## the product complex of the gas-phase reaction Ru(C2H5)Cp(CO)2 + SiH(OSiH3)3 → RuHCp(CO)2 + Si(OSiH3)3(CH2CH3), singlet; second reactant: a molecular model of a hydride; surface modeled: silica
r2SCAN-D4//ωB97X-D3(BJ) results
remark: not checked against measurements
ΔH_298 with respect to the isolated reactants: -99.4 kJ/mol

## reactant complex of the gas-phase reaction Ru(chd)(CO)2 + cyclo[NHSiH2NHSiH2] → RuH(cyclo[NSiH2NHSiH2])(chd)(CO)2, singlet; second reactant: a molecular model of a silazane ring of two Si; surface modeled: silicon nitride; chd: 1,3-cyclohexadiene
PW6B95-D3(BJ)//ωB97X-D3(BJ) results
remark: not checked against measurements; a structure keeps a stray imaginary mode
ΔH_298 with respect to the isolated reactants: -116.5 kJ/mol

## pre-reaction complex of the gas-phase oxidative addition RhCl(CO) + HI → RhHClI(CO), triplet
ωB97M-V//ωB97X-D3(BJ) results
remark: not checked against measurements
ΔH_298 with respect to the isolated reactants: -44.8 kJ/mol

## pre-reaction complex of the gas-phase reaction Si(CH3)3(OCH3) + Si(OH)2(OSiH3)2 → Si(CH3)3(OSi(OH)(OSiH3)2) + CH3OH, singlet; second reactant: a molecular model of a geminal silanol; surface modeled: silica
PBE0-D3(BJ)//ωB97X-D3(BJ) results
remark: not checked against measurements
ΔH_298 with respect to the isolated reactants: -44.9 kJ/mol

## the product complex of the gas-phase reaction Hf(CH3)2Cp2 + SiH(OSiH3)3 → HfH(CH3)Cp2 + Si(CH3)(OSiH3)3, singlet; second reactant: a molecular model of a hydride; surface modeled: silica
ωB97M-V//ωB97X-D3(BJ) results
remark: not checked against measurements
ΔH_298 with respect to the isolated reactants: -66.2 kJ/mol

## pre-reaction complex of the gas-phase silylation ScCl3 + SiH2Cl2 → Sc(SiHCl2)Cl2 + HCl, singlet
r2SCAN-D4//ωB97X-D3(BJ) results
remark: not checked against measurements
ΔH_298 with respect to the isolated reactants: -65.0 kJ/mol

## ligand-exchange intermediate for ScBr3(g) + AlH3(g) → ScHBr2(g) + AlH2Br(g), singlet, with both the old and the new bonds
r2SCAN-D4//ωB97X-D3(BJ) results
remark: not checked against measurements
ΔH_298 with respect to the isolated reactants: -147.7 kJ/mol

## an intermediate of the gas-phase protolysis Ru(EtCp)(dmpd) + HI → Ru(EtCp)I + Hdmpd, singlet, whose only reacting bonds are the old Ru-C and the new H-C; Hdmpd: 2,4-dimethyl-1,3-pentadiene, dmpd: 2,4-dimethylpentadienyl
ωB97M-V//ωB97X-D3(BJ) results
remark: not checked against measurements
ΔH_298 with respect to the isolated reactants: -8.3 kJ/mol

## reactant complex of the gas-phase reaction Ru(C2H5)Cp(CO) + Si(OH)(NH2)3 → RuH(OSi(NH2)3)(C2H5)Cp(CO), singlet; second reactant: a molecular model of a silanol on nitride; surface modeled: silicon nitride
PW6B95-D3(BJ)//ωB97X-D3(BJ) results
remark: not checked against measurements
ΔH_298 with respect to the isolated reactants: -53.6 kJ/mol

## product complex of the gas-phase abstraction MoH2Cp2 + Cl → MoHCp2 + HCl, doublet
ωB97M-V//ωB97X-D3(BJ) results
remark: not checked against measurements
ΔH_298 with respect to the isolated reactants: -186.0 kJ/mol

## product complex for the gas-phase protonolysis reaction HfF4 + HI → HfF3I + HF, singlet
PW6B95-D3(BJ)//ωB97X-D3(BJ) results
remark: not checked against measurements
ΔH_298 with respect to the isolated reactants: 0.6 kJ/mol

## the reactant complex of the gas-phase ligand exchange Ru(C2H5)Cp(CO)2 + AlH(CH3)2 → RuHCp(CO)2 + Al(C2H5)(CH3)2, singlet
PBE0-D3(BJ)//ωB97X-D3(BJ) results
remark: not checked against measurements
ΔH_298 with respect to the isolated reactants: -17.5 kJ/mol